formula, symmetry, theory, result
OsP2PdSe2, P21, DFT (PBEsol), calculated lowest direct bandgap 0.68 eV
Cl6Cs2MnSn, P4/mbm, r2SCAN+rVV10, smallest principal effective mass of holes 0.23 m₀; hole DOS mass 0.86 m₀; energy separation to the next band at the valence band maximum 0.01 eV; minimum splitting between the top two valence bands near the VBM 0.00 eV; depth of the highest opposite-spin valence state below the valence band maximum 0.00 eV
Au2ZrAl, Fm-3m, DFT (r2SCAN), calculated energy gap 0.00 eV
CaSi2Zn, Cmcm, PBEsol with the coupling to phonons, Sommerfeld constant γ 3.95 mJ/(mol K²)
BCaNaO3, P213, DFT (r2SCAN), "ε_∞ 2.36; lowest optic-mode frequency ω_opt,min 77 cm⁻¹; ω_max(Γ) with LO–TO splitting 1306 cm⁻¹; reciprocal effective permittivity for polarons (1/ε∞ − 1/ε0) 0.284"
LiAu2Ga, Fm-3m, DFT (r2SCAN), "photon-energy span of the hyperbolic band 0.00 eV; chroma C* 13; lightness in CIE L*a*b* colour space 83; color coordinate a* 13; b* color value (+ yellow, − blue) 0.00; lowest of the three principal plasma energies 8.43 eV"
NiP2Zr2, P63/mmc, DFT (r2SCAN), theoretical density 6.27 g/cc; signed distance to the hull of all other phases (positive above) -45 meV per atom; atomization energy per atom 5.98 eV per atom; DOS at the Fermi level 0.15 per eV per atom
BeCrIrPt, P4mm, DFT (PBEsol), formation energy from the elements -0.46 eV per atom
PtAu2, I4/mmm, linear response in r2SCAN, electron-phonon coupling constant λ (r2SCAN) 0.19
Li4H, R-3m, DFT (r2SCAN), theoretical density 0.63 g/cc; signed distance to the hull of all other phases (positive above) 42 meV per atom; atomization energy per atom 1.87 eV per atom; DOS at the Fermi level 0.27 per eV per atom
CsHg2I5, I4/mcm, r2SCAN+rVV10, average volume per atom 45.4 Å³ per atom
AsBrCuSc, P-3m1, DFT (r2SCAN), theoretical density 5.04 g/cc; signed distance to the hull of all other phases (positive above) 13 meV per atom; atomization energy per atom 4.21 eV per atom